Calculated properties

With DFT-PBE, we obtain for BiVO4 (P2_1/m, no. 11) a magnetization M of 0.00 μB per atom.

With DFT-r2SCAN, we obtain for K7Sr2Ni (C2/m, no. 12) a magnetization M of 0.00 μB per atom.

Calculations on pyrite-type NiSe2 with r²SCAN+rVV10 yield a magnetization M of 0.00 μB per atom.

Calculations on Pr2Co2Al (C2/c) with DFT-PBE (remark: 4f moments left out) yield a magnetization M of 0.00 μB per atom.

Calculations on TlOs2O4(PO4) (C2, no. 5) with DFT-r2SCAN yield a magnetization M of 0.00 μB per atom.

With DFT-HSE06, we obtain for RbIF6 (Fm-3m, no. 225) a magnetization M of 0.00 μB per atom.

Calculations on half-Heusler TaRhSn with DFT-r2SCAN yield a magnetization M of 0.00 μB per atom.

With r²SCAN+U, we obtain for ZnCoSi2O6 (C2/c, no. 15) a magnetization M of 0.00 μB per atom.